Task: estimate the DD-PBE0+SOC result for In substituting for Al in MnAlSi [Pnma] (1 in 8).
Answer: computed widest band gap in the vicinity of the Fermi level 0.797 eV and computed energy gap between occupied and unoccupied states 0.797 eV

Task: estimate the HSE result for the (010) NbPdSi surface [Pnma, #62] (3.7 Å thin film).
Answer: WF 4.4 eV

Task: estimate the BEEF-vdW result for the (010) BaMgF4 surface [Cmc21, #36] (14.6 Å thin film).
Answer: IP 8.2 eV

Q: What does r²SCAN give for a neutral P vacancy (site 1 of 6) in In7P6Sb [P1] (28-atom cell)?
A: The average nearest-neighbor outward relaxation at the defect site is -0.258 angstrom and the largest atomic shift in the host crystal is 0.405 angstrom.

Task: estimate the BLYP result for Si3Ge5 [Cm].
Answer: V/N 24 Å3/atom

Task: estimate the GGA-PBEsol result for CaNi2Ga [P63/mmc, #194].
Answer: DOS near EF (about ±0.2 eV) 0.625 states/eV per atom, modulus of rigidity (Hill average) 33.64 GPa, E_VRH 87.29 GPa, C11 179.5 GPa, C12 81.56 GPa and C13 22.58 GPa

Q: What does PET-OMat-S (machine-learned potential) give for MnCuGa [P-62m, #189]?
A: The enthalpy of formation is -0.1 eV per atom.

Task: estimate the HSE result for the (100) SrHF surface [P4/nmm, #129] (14.3 Å thin film).
Answer: specific surface energy 0.5 J m⁻²

Q: What does N12 give for a zirconium dopant on a hafnium site (ZrHf) (18-fold site) in Hf2Ni12P7 [P-6, #174] (1/4 substitution) (remark: doubtful: it includes the strain energy of another functional's geometry)?
A: The ΔE_sub is -0.3 eV.

Q: What does HSE give for N substituting for P in Ga4Al2PAs5 [R3] (1 in 4) (remark: doubtful: it includes the strain energy of another functional's geometry)?
A: The ΔE_sub is 1.4 eV.

Task: estimate the HSE12s result for ZrRuAl [P-62m, #189].
Answer: computed VBM–CBM gap 0.0 eV

Q: What does HSE give for GdCoSi3 [I4mm, #107]?
A: The DOS near EF (about ±0.2 eV) is 0.237 states/eV per atom, the spin polarisation in the vicinity of the Fermi level is -0.32 % and the maximum atom-resolved spin moment is 7.068 μ_B.

Task: estimate the r²SCAN result for ordered Zr0.25Ti0.75O2 [Pm, #6].
Answer: median optical transition energy E_med 6.639 eV and E_mix (ref. TiO2 and ZrO2, both Pnma) 30.54 meV/atom

Q: What does BEEF-vdW give for the neutral sulfur vacancy (VS) (site 2 of 6) in Pt4S6SeTe [P3m1, #156] (periodic cell with 36 atoms)?
A: The DOS near EF (about ±0.4 eV) is 0.238 states/eV per atom.

Task: estimate the HSE result for a zinc dopant on a silver site (ZnAg) in SrAgSi [I-4m2, #119] (1/10 substitution).
Answer: DOS near EF (about ±0.4 eV) 0.441 states/eV per atom

Q: What does HSE give for the (110) surface of IrCo2Ga [F-43m] (6.2 Å film)?
A: The computed VBM–CBM gap is 0.0 eV.

Task: estimate the GGA-PBEsol result for a chlorine dopant on an oxygen site (ClO) (site 3 of 3) in Ru2O5 [C2/c, #15] (1/20 substitution).
Answer: ΔE_sub 2.4 eV

Task: estimate the HSE result for the (001) surface of Ag6Al [C2/m] (6.3 Å film).
Answer: DOS near EF (about ±0.2 eV) 0.254 states/eV per atom

Task: estimate the r²SCAN+SOC result for a neutral gallium antisite on the molybdenum site (GaMo) in HfMoGa6 [P4/mmm, #123] (periodic cell with 32 atoms).
Answer: DOS near EF (about ±0.4 eV) 0.310 states/eV per atom

Q: What does Stillinger-Weber (force field) give for Zn3Se2Te [Cc, #9]?
A: The V/N is 25 Å3/atom.

Q: What does r²SCAN give for a chlorine dopant on a sulfur site (ClS) (next to 3 Cr and 1 Mg) in Mg2InCr3S8 [R-3m, #166] (1/16 substitution) (remark: not the ground state)?
A: The ΔE_sub is 0.1 eV.

Task: estimate the r²SCAN result for a neutral niobium antisite on the tantalum site (Nb_Ta) in TaNb3V2C3 [P3m1, #156] (36-atom cell, μi = μi(pure element)).
Answer: ΔEf 0.2 eV

Task: estimate the MEAM (force field) result for Pt3Cu2 [P-3m1, #164].
Answer: V/N 14 Å3/atom

Task: estimate the PBEsol+D3(BJ) result for the (11-20) RbLiSnCl6 surface [P312, #149] (6.5 Å thin film).
Answer: IP 7.0 eV